Simulation summary

α-cristobalite SiO2(101) surface with 4.9 single silanol groups per nm², band of the C-C stretch of CH bonded to two C and Hf (mixed with the bend of CH bonded to two C and Hf; C-C stretch of CH3 bonded to C; the 3rd highest in wavenumber of 3 such; 2 modes per cell) at the reacting site after the step O-H* + Hf(MeCp)2Me(OMe) → O-Hf(MeCp)2(OMe)* + CH4, cell area 1.6 nm² by rev-vdW-DF2 (remark: not checked against measurements; the product may have lower forms) → integrated IR absorption intensity per cell, polarised along the surface normal 0.1 km/mol
hydroxyl-terminated monoclinic HfO2(-111) with 2.3 terminal and 2.3 bridged OH per nm², band of the antisymmetric C-H stretch of CH3 bonded to C (2 modes per cell) at the reacting site after the step O-H* + ZnEt2 → O-ZnEt* + C2H6, cell area 1.3 nm² by r2SCAN+rVV10 (remark: not checked against measurements; the product may have lower forms) → integrated IR absorption intensity per cell, polarised along the surface normal 35 km/mol
bare β-Si3N4(0001), band of the rock of CH3 bonded to C (mixed with the rock of CH2 bonded to C and N; the 4th highest in wavenumber of 4 such; one mode per cell) at the reacting site after the step Hf(NEtMe)4 → Hf(NEtMe)3* + NEtMe*, 1.5 nm² cell by r2SCAN+rVV10 (remark: not checked against measurements; the product may have lower forms) → integrated IR absorption intensity per cell, polarised along the surface normal 0.0 km/mol
OH-covered β-Ga2O3(010) with 5.8 terminal OH nm⁻² and 5.8 bridging OH nm⁻², band of the Ga-O stretch of OH bonded to Ga (the highest in wavenumber of 3 such; 4 modes per cell), cell area 1.4 nm² by DFT-PBEsol (remark: not checked against measurements) → integrated IR absorption intensity per cell, polarised along the surface normal 71 km/mol